First-principles data

According to DFT-PBEsol, orthorhombic niobium vanadium nitride (NbVN<sub>2</sub>) (Pmm2, orthorhombic) (-0.5% uniaxial strain along [100]) has a volume per atom of 10 Å3/atom.
According to PBE+D3(BJ), AlBNP (P-6m2) has a volume per atom of 14 Å3/atom.
At the DFT-PBEsol level, orthorhombic ScTaPt<sub>2</sub>Ga<sub>2</sub> intermetallic (Pmc2<sub>1</sub>, orthorhombic) shows a formation energy from the elements of -0.8 eV atom⁻¹.
According to DFT (LDA), trigonal NiZnInSn intermetallic (P3m1, trigonal) (remark: doubtful: it includes the strain energy of another functional's geometry) has a formation energy from the elements of -0.1 eV atom⁻¹.